First-principles data

formula & symmetry & system & method & result \\
\hline
ZrTaNbIr & F-43m & - & r²SCAN & bulk elastic modulus 206 GPa \\
monoclinic Au1 Ba6 Rh1 & C2/m & - & r2SCAN+rVV10 & unscreened Drude ħω_p 2.04 eV; smallest principal Drude plasma energy ħω_p 1.59 eV; ħω of the lowest plasmon 4.75 eV; width of the transparency window above the plasmon 0.00 eV; plasmonic figure of merit −ε′/ε″ at 633 nm 0.39; solar-weighted absorptance of an optically thick sample 47 % \\
tetragonal Ag1 In1 Mn2 S4 & I-42m & - & r²SCAN & In 5p orbital occupancy per atom 1.6; S 3p orbital occupancy per atom 4.9; mean energy of the filled sulfur 3p states measured from the valence band edge -2.82 eV \\
rhombohedral Fe2 Ir3 & R-3m & - & r²SCAN & calculated band gap 0.00 eV \\
hexagonal C15 Fe5 La12 & P-62m & - & r²SCAN & net magnetic moment μ 0.00 μB/atom \\
triclinic C16H17AlBrNS & P-1 & - & r2SCAN+rVV10 & calculated band gap 2.65 eV \\
monoclinic Ir2 Ru1 Te6 & C2/m & Mössbauer hyperfine parameters of 99Ru & r²SCAN & isomer shift (IS) at the Ru site relative to Ru metal -0.56 mm/s; eQV_zz(Ru) -0.27 mm/s; EFG tensor eigenvalue V_zz for Ru -3.47 ×10²¹ V/m²; η_Q(Ru) 0.22 \\
orthorhombic Au1 Cu2 Si1 & Pmm2 & - & r²SCAN & unscreened Drude ħω_p 7.30 eV; smallest principal Drude plasma energy ħω_p 7.07 eV; ħω of the lowest plasmon 14.83 eV; plasmonic figure of merit −ε′/ε″ at 633 nm 1.1; solar-weighted absorptance of an optically thick sample 29 %; fraction of daylight transmitted by a 10-nm-thick film 32 % \\
Sc2Ni3Al9 & C2/c & - & r²SCAN & logarithmic derivative of the magnetic moment with respect to volume 3.55; modulus of hydrostatic compression 119 GPa \\
orthorhombic Co1 Pt3 & Imm2 & - & r²SCAN & mean Bader atomic volume of cobalt 10.2 Å3; mean Bader atomic volume of platinum 16.0 Å3 \\
monoclinic Br6 Li1 Sn1 Tl2 & P21/c & - & r2SCAN+rVV10 & EFG tensor eigenvalue V_zz for Sn -0.95 ×10²¹ V/m²; η_Q(Sn) 0.75 \\
orthorhombic Ag3 Ba1 Zn2 & Cmcm & - & r²SCAN & interband ε_2 at 3 eV 5.7; interband ε_2 at 5 eV 4.4 \\
tetragonal Co3 Ga2 Mo1 & P4/mmm & - & r²SCAN & absolute value of eQV_zz/h at the gallium nucleus 6.45 MHz; highest-frequency Ga NQR line 3.22 MHz \\
rhombohedral Am1 O4 Yb1 & R-3m & - & r²SCAN & V/N 12.3 A^3/atom \\
cubic Ca1 H6 Ir1 Rb1 & F-43m & - & r²SCAN & average electron effective mass 0.70 m_e \\
monoclinic Se4 Ti1 V2 & C2/m & - & r²SCAN & EFG tensor eigenvalue V_zz for Ti -4.23 ×10²¹ V/m²; η_Q(Ti) 0.94; absolute value of eQV_zz/h at the titanium nucleus 25.3 MHz; highest-frequency Ti NQR line 4.90 MHz; EFG tensor eigenvalue V_zz for V 1.23 ×10²¹ V/m²; η_Q(V) 0.47 \\